Calculated properties

Task: estimate the DFT (r2SCAN) result for CCo2GeY2 [Immm].
Answer: mean Bader basin volume (Y) 15.9 Å³, mean Bader basin volume (Co) 17.0 Å³, mean Bader basin volume (Ge) 22.0 Å³ and mean Bader basin volume (C) 13.9 Å³

Q: What does DFT (r2SCAN) give for the Ta-Ru-Rh compound Ta6RuRh5 [Immm]?
A: The mean Bader basin volume (Ta) is 13.8 Å³, the mean Bader basin volume (Ru) is 17.6 Å³ and the mean Bader basin volume (Rh) is 17.5 Å³.

Task: estimate the DFT (r2SCAN) result for HfIrIn [P-62m].
Answer: mean Bader basin volume (Hf) 13.8 Å³, mean Bader basin volume (Ir) 24.0 Å³ and mean Bader basin volume (In) 17.7 Å³

Q: What does DFT (r2SCAN) give for CaPdCuSi2 (calcium palladium copper silicide) [I-4m2]?
A: The mean Bader basin volume (Ca) is 13.0 Å³, the mean Bader basin volume (Pd) is 20.5 Å³, the mean Bader basin volume (Cu) is 14.8 Å³ and the mean Bader basin volume (Si) is 17.8 Å³.

Task: estimate the r²SCAN+U+rVV10 result for FFeI6Na4 [F-43m].
Answer: mean Bader basin volume (Na) 10.8 Å³, mean Bader basin volume (Fe) 12.3 Å³, mean Bader basin volume (I) 56.1 Å³ and mean Bader basin volume (F) 22.9 Å³

Task: estimate the r²SCAN+rVV10 result for Tl4Sn5S12 (thallium tin sulfide) [P-1].
Answer: mean Bader basin volume (Tl) 31.1 Å³, mean Bader basin volume (Sn) 15.9 Å³ and mean Bader basin volume (S) 27.6 Å³

Q: What does DFT (r2SCAN) give for the Mg-Ag-Zn compound MgAgZn4 [F-43m]?
A: The mean Bader basin volume (Mg) is 6.3 Å³, the mean Bader basin volume (Ag) is 21.2 Å³ and the mean Bader basin volume (Zn) is 16.2 Å³.

Task: estimate the DFT (r2SCAN) result for the Mg-Bi compound Mg3Bi [Pm-3m].
Answer: mean Bader basin volume (Mg) 13.8 Å³ and mean Bader basin volume (Bi) 54.4 Å³

Task: estimate the DFT (r2SCAN) result for CuFeCrS4 (copper iron chromium sulfide) [P4_122].
Answer: mean Bader basin volume (Cu) 13.2 Å³, mean Bader basin volume (Fe) 9.2 Å³, mean Bader basin volume (Cr) 9.4 Å³ and mean Bader basin volume (S) 20.7 Å³

Task: estimate the DFT (r2SCAN) result for LaMg7Ag5 [Imm2].
Answer: mean Bader basin volume (La) 26.9 Å³, mean Bader basin volume (Mg) 10.3 Å³ and mean Bader basin volume (Ag) 33.9 Å³

Q: What does DFT (r2SCAN) give for the Mg-Pd-Ag compound Mg5PdAg4 [P4/mmm]?
A: The mean Bader basin volume (Mg) is 6.1 Å³, the mean Bader basin volume (Pd) is 28.2 Å³ and the mean Bader basin volume (Ag) is 29.2 Å³.

Task: estimate the r²SCAN+rVV10 result for ZnC8O4F4·4H2O [P-1].
Answer: mean Bader basin volume (Zn) 8.8 Å³, mean Bader basin volume (H) 1.7 Å³, mean Bader basin volume (C) 7.6 Å³, mean Bader basin volume (O) 15.7 Å³ and mean Bader basin volume (F) 13.7 Å³

Task: estimate the DFT (r2SCAN) result for Sr3CeNp2N6 (strontium cerium neptunium nitride) [C2/m].
Answer: mean Bader basin volume (Sr) 17.5 Å³, mean Bader basin volume (Ce) 17.1 Å³, mean Bader basin volume (Np) 17.6 Å³ and mean Bader basin volume (N) 16.3 Å³

Task: estimate the DFT (r2SCAN) result for WMoB (tungsten molybdenum boride) [Fmmm].
Answer: mean Bader basin volume (W) 14.2 Å³, mean Bader basin volume (Mo) 13.2 Å³ and mean Bader basin volume (B) 9.2 Å³

Task: estimate the DFT (r2SCAN) result for the Ca-Ag-Sn compound Ca2Ag2Sn3 [Cmcm].
Answer: mean Bader basin volume (Ca) 15.6 Å³, mean Bader basin volume (Ag) 23.4 Å³ and mean Bader basin volume (Sn) 33.8 Å³

Q: What does DFT (r2SCAN) give for Gd4NS3Cl3 [P63mc]?
A: The mean Bader basin volume (Gd) is 16.4 Å³, the mean Bader basin volume (N) is 13.9 Å³, the mean Bader basin volume (S) is 26.2 Å³ and the mean Bader basin volume (Cl) is 28.0 Å³.

Task: estimate the DFT (r2SCAN) result for Ba6Rh2Au [C2/m].
Answer: mean Bader basin volume (Ba) 42.2 Å³, mean Bader basin volume (Rh) 44.4 Å³ and mean Bader basin volume (Au) 57.5 Å³

Q: What does DFT (r2SCAN) give for Sc3Cu4Ge2Si2 [Immm]?
A: The mean Bader basin volume (Sc) is 11.1 Å³, the mean Bader basin volume (Cu) is 13.8 Å³, the mean Bader basin volume (Ge) is 22.5 Å³ and the mean Bader basin volume (Si) is 17.1 Å³.

Task: estimate the r²SCAN+rVV10 result for the Ba-Au-In-Bi compound Ba2Au3InBi4 [P-4m2].
Answer: mean Bader basin volume (Ba) 29.5 Å³, mean Bader basin volume (Au) 28.9 Å³, mean Bader basin volume (In) 26.3 Å³ and mean Bader basin volume (Bi) 31.5 Å³

Task: estimate the DFT (r2SCAN) result for Ca2Au12Zn5 [R-3m].
Answer: mean Bader basin volume (Ca) 14.5 Å³, mean Bader basin volume (Au) 21.5 Å³ and mean Bader basin volume (Zn) 12.7 Å³

Task: estimate the DFT (r2SCAN) result for AlBF2O3Ra [P-62c].
Answer: mean Bader basin volume (Ra) 26.0 Å³, mean Bader basin volume (Al) 3.3 Å³, mean Bader basin volume (B) 1.5 Å³, mean Bader basin volume (O) 14.7 Å³ and mean Bader basin volume (F) 13.7 Å³

Q: What does DFT (r2SCAN) give for Ba6Co25S27 [P-1]?
A: The mean Bader basin volume (Ba) is 25.2 Å³, the mean Bader basin volume (Co) is 11.8 Å³ and the mean Bader basin volume (S) is 22.5 Å³.

Task: estimate the r²SCAN+U+rVV10 result for cobalt(II) tetrachloroaluminate (CoAl2Cl8) [C2/c].
Answer: mean Bader basin volume (Co) 10.6 Å³, mean Bader basin volume (Al) 4.6 Å³ and mean Bader basin volume (Cl) 31.5 Å³

Task: estimate the DFT (r2SCAN) result for Be2K2O11Si3Zn2 [Imma].
Answer: mean Bader basin volume (K) 18.7 Å³, mean Bader basin volume (Zn) 10.6 Å³, mean Bader basin volume (Be) 1.4 Å³, mean Bader basin volume (Si) 2.8 Å³ and mean Bader basin volume (O) 15.8 Å³

Task: estimate the DFT (r2SCAN) result for Ba2MgAg6Al [R-3m].
Answer: mean Bader basin volume (Ba) 31.2 Å³, mean Bader basin volume (Mg) 9.0 Å³, mean Bader basin volume (Ag) 29.5 Å³ and mean Bader basin volume (Al) 11.5 Å³

Task: estimate the r²SCAN+rVV10 result for KAgCeCl6 [P-31c].
Answer: mean Bader basin volume (K) 21.4 Å³, mean Bader basin volume (Ag) 19.0 Å³, mean Bader basin volume (Ce) 17.7 Å³ and mean Bader basin volume (Cl) 34.5 Å³

Q: What does DFT (r2SCAN) give for the Ba-Cu-Ga-Al compound Ba2CuGa3Al4 [P-4m2]?
A: The mean Bader basin volume (Ba) is 25.9 Å³, the mean Bader basin volume (Cu) is 22.1 Å³, the mean Bader basin volume (Ga) is 28.0 Å³ and the mean Bader basin volume (Al) is 15.8 Å³.

Task: estimate the DFT (r2SCAN) result for Ba5Ga6H2 (barium gallium hydride) [P-3c1].
Answer: mean Bader basin volume (Ba) 31.5 Å³, mean Bader basin volume (Ga) 32.5 Å³ and mean Bader basin volume (H) 13.3 Å³

Q: What does DFT (r2SCAN) give for the Y-Mg-Pd compound Y2MgPd2 [Immm]?
A: The mean Bader basin volume (Y) is 17.4 Å³, the mean Bader basin volume (Mg) is 8.7 Å³ and the mean Bader basin volume (Pd) is 32.9 Å³.

Task: estimate the r²SCAN+U+rVV10 result for Mn(HSO4)2·H2O [P2_1/c].
Answer: mean Bader basin volume (Mn) 9.9 Å³, mean Bader basin volume (H) 1.6 Å³, mean Bader basin volume (S) 3.6 Å³ and mean Bader basin volume (O) 15.3 Å³

Q: What does r²SCAN+U give for CaCrO5P [C2/c]?
A: The mean Bader basin volume (Ca) is 11.8 Å³, the mean Bader basin volume (Cr) is 7.8 Å³, the mean Bader basin volume (P) is 2.8 Å³ and the mean Bader basin volume (O) is 13.5 Å³.

Q: What does DFT (r2SCAN) give for Y2Ti4Co3N3 (yttrium titanium cobalt nitride) [C2/c]?
A: The mean Bader basin volume (Y) is 13.9 Å³, the mean Bader basin volume (Ti) is 9.6 Å³, the mean Bader basin volume (Co) is 18.7 Å³ and the mean Bader basin volume (N) is 12.2 Å³.